Calculated properties

Calculations on a ScMn₂Al₅(100) slab (I4/mmm, no. 139) (3.9 Å thin film) with PBEsol yield a spin polarisation near the Fermi level of 2.49 % and a largest spin moment on one atom of 3.126 μB. Calculations on Cᵢ⁰ in VNbMo₂O₁₀ (P4mm, no. 99) (simulation box of 28 atoms) with r²SCAN (remark: doubtful) yield a spin polarisation near the Fermi level of -22.53 % and a net spin moment of the cell of 0.453 μB. With PBEsol, we obtain for Ir₂Ni₅Pt₇Ag₂ (I4̄2m, no. 121) a spin polarisation near the Fermi level of -8.46 % and an energy of mixing from IrNi6Ag and IrPt6Ag in the P4/mmm structure of -20.26 meV/atom. Calculations on Sn_In in Ni3Sn-type Ni₃In (substitution level 1/6) with BLYP (remark: doubtful: the average over energy may be far from the value at the Fermi level itself, and can even change the other way) yield a spin polarisation near the Fermi level of -13.14 %. With HSE06, we obtain for Vac_Se⁰ (site 4 of 4) in W₂MoVSe₈ (Pmm2, no. 25) (simulation box of 24 atoms) a spin polarisation near the Fermi level of 4.75 %, a net spin moment of the cell of 1.961 μB and a largest spin moment on one atom of 1.461 μB. With PBEsol, we obtain for Ir_Co (13-fold site) in Ti₃Co₂ (P4/mmm, no. 123) (substitution level 1/16) a spin polarisation near the Fermi level of 9.62 %. With r2SCAN+rVV10, we obtain for the (110) surface of FeCoNi4 (Pmm2) (4.0 Å film) (remark: doubtful) a spin polarisation near the Fermi level of -71.82 %. Calculations on Te_S (next to 1 Cu and 3 Ti) in Cu₂Ti₃CrS₈ (R3̄m, no. 166) (substitution level 1/16) with SOGGA11 (remark: not the ground state; doubtful) yield a spin polarisation near the Fermi level of -0.89 % and a net spin moment of the cell of 5.387 μB. Calculations on a CrGa₂Sb₂(010) slab (Ibam, no. 72) (5.8 Å thin film) with PBEsol (remark: doubtful) yield a spin polarisation near the Fermi level of 49.39 %. With r2SCAN+rVV10, we obtain for Co_Ni⁰ (site 1 of 4) in Co₃Ni₄Al₇ (Pm, no. 6) (simulation box of 28 atoms) a spin polarisation near the Fermi level of 11.61 %, a net spin moment of the cell of 6.002 μB and a largest spin moment on one atom of 0.990 μB. With r²SCAN, we obtain for the (001) surface of CrCu8 (I4/mmm) (3.6 Å film) (remark: doubtful) a spin polarisation near the Fermi level of -42.81 %. Calculations on Fe substituting for Cu in Pd7Cu (Fm-3m) (1 in 4) with PBEsol yield a spin polarisation near the Fermi level of -10.99 % and a largest spin moment on one atom of 3.421 μB. With PBEsol, we obtain for a neutral Co vacancy in Y3CoNi2 (P4/mmm) (24-atom cell) (remark: doubtful) a spin polarisation near the Fermi level of -1.79 %, a net spin moment of the cell of 0.706 μB and a largest spin moment on one atom of 0.620 μB. Calculations on MgCr₅Se₈ (F4̄3m, no. 216) with PBEsol yield a spin polarisation near the Fermi level of 97.86 % and a largest spin moment on one atom of 3.478 μB. Calculations on Cu_Fe⁰ in LaFe₄Cu₃O₁₂ (Im3̄, no. 204) (simulation box of 40 atoms) with r²SCAN (remark: doubtful: the run may have ended in a false, metastable or unconverged electronic or spin state) yield a spin polarisation near the Fermi level of -6.81 % and a net spin moment of the cell of 20.57 μB. With r²SCAN, we obtain for V_Fe⁰ in Sr₃NbFe₂O₉ (P3̄m1, no. 164) (simulation box of 45 atoms) (remark: doubtful) a spin polarisation near the Fermi level of 41.85 %. With PBEsol, we obtain for V_Al⁰ (next to 10 Al and 2 Cr) in CrAl₈ (I4/mmm, no. 139) (simulation box of 27 atoms) (remark: doubtful) a spin polarisation near the Fermi level of -5.17 % and a net spin moment of the cell of 5.721 μB. Calculations on CoNi2Cu2Al5 (P4mm) with PBEsol (remark: doubtful) yield a spin polarisation near the Fermi level of 3.64 %. Calculations on Ba_Sr in Sr₂TiRuO₆ (Fm3̄m, no. 225) (substitution level 1/8) with r2SCAN+rVV10 yield a spin polarisation near the Fermi level of -98.33 %, a net spin moment of the cell of 8 μB and a largest spin moment on one atom of 1.243 μB. Calculations on Mo_V in TaVPd₆ (P4/mmm, no. 123) (substitution level 1/4) with r²SCAN (remark: doubtful: the average over energy may be far from the value at the Fermi level itself, and can even change the other way) yield a spin polarisation near the Fermi level of 74.35 %. With PBEsol, we obtain for gamma2-Mn₅Al₈ (remark: doubtful: the cells may be in different spin or electronic states, so their differences needn't come from the stated change) a spin polarisation near the Fermi level of -9.85 % and a largest spin moment on one atom of 0.862 μB. With HSE06, we obtain for GdNiO₃ (R3̄c, no. 167) a spin polarisation near the Fermi level of 100 % and a largest spin moment on one atom of 6.936 μB. Calculations on VAu₃ (Pm3̄m, no. 221) with HSEsol yield a spin polarisation near the Fermi level of 7.73 % and a largest spin moment on one atom of 2.739 μB. With PBEsol, we obtain for Pt substituting for Si in Co2FeSi (Fm-3m) (1 in 8) a spin polarisation near the Fermi level of -57.65 % and a largest spin moment on one atom of 2.733 μB.